Simulation summary

[LAK on r²SCAN geometries] a-In–Ga–Zn–O with cation ratio In:Ga:Zn = 4:1:1, Ga atom (bonded to 5 O; 3.73 Å from the defect) at interstitial H (charge -1; as a hydroxyl; nearest metals Zn at 2.4 Å, In at 2.7 Å, In at 3.1 Å, Ga at 3.1 Å and Ga at 3.2 Å) (remark: such values missed their lab check; a learned potential made the glass; it may ionize in a larger cell; metals trap two of the electrons, and in HSE06 such forms are almost never as stable as charge +1; includes a lasting rearrangement of the glass): ⁷¹Ga quadrupole coupling constant (C_Q) = -18.3 MHz
[PBEsol + Landauer transport] Mo substituting for Ni at the Σ9 (221)[1-10] symmetric tilt grain boundary in CsCl-type NiAl, 1.35 solute atoms per nm² (remark: the same calculation in r2SCAN missed its lab check on pure metals' clean boundaries; a lower structure may exist; may not be converged): ΔRA relative to the clean boundary = 0.14 fΩ m², resistance–area product (RA) = 1.20 fΩ m², electron reflection coefficient R (mean) = 56.2 %, Landauer conductance divided by cross-sectional area = 0.4672 ×10¹⁵ S/m²
[DD-PBE0 on HSE06 geometries] wurtzite GaN in P63mc, F on N's site next to Mn on Ga's site, charge +1, spin 5/2, about Cs symmetry, nucleus: Mn with 3 N at 2.02 to 2.03 Å and 1 F at 2.29 Å, part of the defect and with the most spin (remark: transition-metal guests' couplings missed their lab check; the orbital term is left out, and may be large): isotropic hyperfine constant a of ⁵⁵Mn = -54.3 MHz, A_aniso(⁵⁵Mn) (A∥ = A_iso + 2A_aniso) = -4.61 MHz
[RPBE//rev-vdW-DF2] the reaction Al(C2H5)(Cp)* → Al(Cp)* + C2H5* on Al/Ru-terminated RuAl(110) (remark: an adsorbate's ring lies on the surface, and has nearly left its metal): barrier height from the adsorbed reactant to the transition state = 0.77 eV
[r2SCAN] monoclinic ZrO2, gold incorporated on the zirconium sublattice (Au_Zr), net spin 1 μB at charge 0 and 0 μB at charge -1 (remark: one charge is never the lowest (negative U); the host also self-traps holes; such energies were too low in their lab check): vertical optical transition energy for hole ionization at q = 0 = 1.72 eV
[r²SCAN+rVV10//rev-vdW-DF2] MoBr on Si-terminated Mo3Si(110) with 8.9 O atoms per nm² preadsorbed, 1.35 nm² cell (remark: the same calculation in rev-vdW-DF2 missed its lab check on clean surfaces; the surface itself rearranges; the layer rearranges into a lower form than its reference): formation energy referenced to solid Mo and gas-phase HBr and H2 = -0.80 eV, change in E_ads with respect to the pristine surface (positive = less strongly bound) = 0.15 eV
[r²SCAN + Landauer transport] zinc at the symmetric [-111] tilt boundary Σ7 (321) of bcc molybdenum, substituting for Mo, 1.08 solute atoms per nm² (remark: this method missed its lab check on pure metals' clean boundaries; may not be converged): ΔRA relative to the clean boundary = 0.096 fΩ m², resistance–area product (RA) = 0.862 fΩ m², electron reflection coefficient R (mean) = 50.7 %, Landauer conductance divided by cross-sectional area = 0.5878 ×10¹⁵ S/m²
[rev-vdW-DF2] Al(CH3CH(CH2)CH3)3 adsorbed on Al/Sc-terminated Al3Sc(111) precovered with 2.0 (MeCp) per nm², 2.03 nm² cell: shortest bond between an Al atom of the adsorbate and an Al atom of the surface = 2.92 Å, maximum Al–C bond distance in the adsorbate = 2.04 Å, max. C-C bond length (adsorbate) = 1.55 Å